Computed values

HSE06 ΔSCF on r²SCAN geometries run on amorphous InGaZnO4 (cooled at 3 K/ps), random atom, defect-free (remark: not checked against measurements; a learned potential made the glass) finished: ΔBE(O 1s) vs. the defect-free film's O mean, avg. of the 3 sites bonded to 1 Ga + 3 Zn = 0.11 eV, ΔBE(O 1s) vs. the defect-free film's O mean, avg. of the 5 sites bonded to 2 In + 1 Ga = -0.29 eV, ΔE_B(O 1s) relative to the O average in the defect-free film (mean of the 4 sites coordinated to 2 In, 1 Ga and 1 Zn) = -0.13 eV, ΔBE(O 1s) vs. the defect-free film's O mean, avg. of the 3 sites bonded to 3 In + 1 Ga = 0.11 eV, ΔBE(O 1s) vs. the defect-free film's O mean, avg. of the 6 sites bonded to 1 In + 2 Ga = 0.20 eV, ΔE_B(O 1s) relative to the O average in the defect-free film (mean of the 6 sites coordinated to 1 In, 1 Ga and 1 Zn) = -0.15 eV